Calculations on Sb2Te3 (P-3m1, #164) with HSE06+SOC yield a ratio of electrical conductivity to relaxation time at 300 K without doping of 0.024 ×10¹⁸ per Ω m s, a ratio of electrical conductivity to relaxation time at 600 K without doping of 0.37 ×10¹⁸ per Ω m s and a ratio of electrical conductivity to relaxation time at 900 K without doping of 1.5 ×10¹⁸ per Ω m s.

Calculations on ordered SnSe0.25S0.75 (Pm, #6) with HSE06+SOC yield an intrinsic electrical conductivity in the most conductive direction divided by the relaxation time at 600 K of 0.00059 ×10¹⁸ per Ω m s, an intrinsic electrical conductivity in the most conductive direction divided by the relaxation time at 900 K of 0.024 ×10¹⁸ per Ω m s, a second-highest principal conductivity over scattering time at 600 K without doping of 0.00042 ×10¹⁸ per Ω m s, a second-highest principal conductivity over scattering time at 900 K without doping of 0.017 ×10¹⁸ per Ω m s, an undoped electrical conductivity normalised by relaxation time τ (third principal axis, 600 K) of 0.00015 ×10¹⁸ per Ω m s and an undoped electrical conductivity normalised by relaxation time τ (third principal axis, 900 K) of 0.0080 ×10¹⁸ per Ω m s.

With r2SCAN+SOC, we obtain for the holmium copper germanide HoCuGe (P63/mmc, #194) (remark: The undoped crystal's own electrons and holes change the coefficient by 10 μV/K or more up to 10²¹ per cm³ at 300 K, up to 10²¹ at 600 K and up to 10²¹ at 900 K, and the second set's often at heavier doping and lower temperature too. Those values, of which some even have their sign reversed, hang on the overlap, and on giving electrons and holes the same relaxation time. r2SCAN can close a real gap. In the DFT code and without spin-orbit coupling, HSE06 gives these bands no gap) a ratio of electrical conductivity to relaxation time at 300 K without doping of 160 ×10¹⁸ per Ω m s, a ratio of electrical conductivity to relaxation time at 600 K without doping of 160 ×10¹⁸ per Ω m s and a ratio of electrical conductivity to relaxation time at 900 K without doping of 160 ×10¹⁸ per Ω m s.

Calculations on the lithium lanthanum germanide LiLaGe2 (Pnma, #62) with HSE06+SOC yield a ratio of electrical conductivity to relaxation time at 300 K without doping of 89 ×10¹⁸ per Ω m s, a ratio of electrical conductivity to relaxation time at 600 K without doping of 90 ×10¹⁸ per Ω m s and a ratio of electrical conductivity to relaxation time at 900 K without doping of 92 ×10¹⁸ per Ω m s.

With r2SCAN+SOC, we obtain for the barium phosphide Ba5P4 (Cmce, #64) (remark: The undoped crystal's own electrons and holes change the coefficient by 10 μV/K or more up to 10¹⁸ per cm³ at 900 K, and the second set's often at heavier doping and lower temperature too. Those values hang on the gap, and on giving electrons and holes the same relaxation time. r2SCAN usually makes a gap too narrow. HSE06 gives these bands a gap of 1.52 eV) a ratio of electrical conductivity to relaxation time at 600 K without doping of 0.00021 ×10¹⁸ per Ω m s and a ratio of electrical conductivity to relaxation time at 900 K without doping of 0.013 ×10¹⁸ per Ω m s.

Calculations on AgAlTeSe (I212121, #24) with r2SCAN+SOC yield a σa/τ (undoped, 900 K) of 0.00055 ×10¹⁸ per Ω m s, a conductivity-to-relaxation-time ratio (undoped, b direction, 900 K) of 0.00054 ×10¹⁸ per Ω m s and a ratio of c-axis electrical conductivity to relaxation time at 900 K without doping of 0.00059 ×10¹⁸ per Ω m s.

Calculations on BaSrMgAsP (Cmc21, #36) with r2SCAN+SOC yield a ratio of electrical conductivity to relaxation time at 600 K without doping of 1.8e-05 ×10¹⁸ per Ω m s and a ratio of electrical conductivity to relaxation time at 900 K without doping of 0.0022 ×10¹⁸ per Ω m s.

Calculations on stibnite Sb2S3 (Pnma) with r2SCAN+SOC yield a σa/τ (undoped, 900 K) of 0.00034 ×10¹⁸ per Ω m s, a conductivity-to-relaxation-time ratio (undoped, b direction, 900 K) of 0.0038 ×10¹⁸ per Ω m s and a ratio of c-axis electrical conductivity to relaxation time at 900 K without doping of 0.00089 ×10¹⁸ per Ω m s.